We ran r²SCAN+rVV10 on monoclinic B2S3 (space group P21/c) and found that its mean Bader charge (B) is 1.77 e and its mean Bader charge (S) is -1.18 e.

We ran r²SCAN+rVV10 on monoclinic HfRbCsSe3 (space group C2/c) and found that its mean Bader charge (Cs) is 0.81 e, its mean Bader charge (Rb) is 0.80 e, its mean Bader charge (Hf) is 2.05 e and its mean Bader charge (Se) is -1.22 e.

When tetragonal Cu2AsTe4 (space group P-42m) is calculated with r²SCAN+rVV10, the mean Bader charge (Cu) is 0.18 e, the mean Bader charge (As) is 0.04 e and the mean Bader charge (Te) is -0.10 e.

We ran r2SCAN on orthorhombic Rh2Sr3 (space group Cmmm) and found that its mean Bader charge (Rh) is -1.37 e.

When monoclinic NiNbZrP (space group P21/m) is calculated with r2SCAN, the mean Bader charge (Zr) is 1.49 e, the mean Bader charge (Nb) is 1.03 e, the mean Bader charge (Ni) is -1.02 e and the mean Bader charge (P) is -1.49 e.

When ramanite-(Rb) (RbB5O6(OH)4·2H2O) is calculated with r²SCAN+rVV10, the mean Bader charge (Rb) is 0.91 e, the mean Bader charge (H) is 0.64 e, the mean Bader charge (B) is 2.43 e and the mean Bader charge (O) is -1.52 e.

We ran r2SCAN on Aurivillius-phase W2Bi2O9 (space group Pbcn) and found that its mean Bader charge (Bi) is 2.01 e, its mean Bader charge (W) is 3.14 e and its mean Bader charge (O) is -1.14 e.

When tetragonal Al2Ni5Ge (space group I4/mmm) is calculated with r2SCAN, the mean Bader charge (Ni) is -0.81 e, the mean Bader charge (Al) is 1.95 e and the mean Bader charge (Ge) is 0.13 e.